Computed values

When gallium vanadium oxide (Ga₂VO₄) (space group Imma, orthorhombic) (at 300 K) is calculated with r2SCAN+U, the 50% quantile of the κL-weighted phonon frequency distribution is 79 cm-1 and the 90% quantile of the κL-weighted phonon frequency distribution is 194 cm-1.
When Ni₂Si(P₂O₇)₂ (space group C2/c, monoclinic) (at 300 K) is calculated with r2SCAN+U, the 50% quantile of the κL-weighted phonon frequency distribution is 65 cm-1 and the 90% quantile of the κL-weighted phonon frequency distribution is 245 cm-1.
When manganese tungsten selenide (Mn₂WSe₄) (space group P1, triclinic) (at 600 K) is calculated with DFT (r2SCAN), the 50% quantile of the κL-weighted phonon frequency distribution is 29 cm-1 and the 90% quantile of the κL-weighted phonon frequency distribution is 56 cm-1.
When CuAlTiS4 (space group Imma) (at 300 K) is calculated with DFT (r2SCAN), the 50% quantile of the κL-weighted phonon frequency distribution is 46 cm-1 and the 90% quantile of the κL-weighted phonon frequency distribution is 134 cm-1.
When lanthanum sulfide (LaS₂) (space group Pnma, orthorhombic) (at 600 K) is calculated with DFT (r2SCAN), the 50% quantile of the κL-weighted phonon frequency distribution is 53 cm-1 and the 90% quantile of the κL-weighted phonon frequency distribution is 133 cm-1.
When MgTe (space group F-43m) (at 300 K) is calculated with r2SCAN+rVV10, the 50% quantile of the κL-weighted phonon frequency distribution is 35 cm-1 and the 90% quantile of the κL-weighted phonon frequency distribution is 74 cm-1.
We ran DFT (r2SCAN) on NaIO2F2 (space group Cmcm) (at 300 K) and found that its 50% quantile of the κL-weighted phonon frequency distribution is 47 cm-1 and its 90% quantile of the κL-weighted phonon frequency distribution is 237 cm-1.
When samarium manganese aluminum sulfide (Sm₃MnAlS₇) (space group P6₃, hexagonal) (at 300 K) is calculated with DFT (r2SCAN), the 50% quantile of the κL-weighted phonon frequency distribution is 36 cm-1 and the 90% quantile of the κL-weighted phonon frequency distribution is 74 cm-1.
When CuAu-ordered CuInSe₂ (at 300 K) is calculated with r2SCAN+rVV10, the 50% quantile of the κL-weighted phonon frequency distribution is 28 cm-1 and the 90% quantile of the κL-weighted phonon frequency distribution is 69 cm-1.
We ran r2SCAN+rVV10 on barium strontium sulfide (Ba₂SrS₃) (space group P3̄m1, trigonal) (at 300 K) and found that its 50% quantile of the κL-weighted phonon frequency distribution is 42 cm-1 and its 90% quantile of the κL-weighted phonon frequency distribution is 105 cm-1.
When Mg₄TeSe₂S (space group P4̄m2, tetragonal) (at 300 K) is calculated with r2SCAN+rVV10, the 50% quantile of the κL-weighted phonon frequency distribution is 47 cm-1 and the 90% quantile of the κL-weighted phonon frequency distribution is 110 cm-1.
We ran DFT (r2SCAN) on LiSr3As2H (space group Pnma) (at 300 K) and found that its 50% quantile of the κL-weighted phonon frequency distribution is 54 cm-1 and its 90% quantile of the κL-weighted phonon frequency distribution is 111 cm-1.